Simulation summary

With r2SCAN, we obtain for Mn at the Σ13 symmetric tilt grain boundary of fcc Cu with boundary plane (431) and tilt axis [$\bar{1}$11] (one solute atom per 0.98 nm²) (remark: not checked against measurements) a free-surface segregation energy from a substitutional site in bulk Cu (negative if bound) (solute at its most stable site on either fracture surface) of -0.19 eV.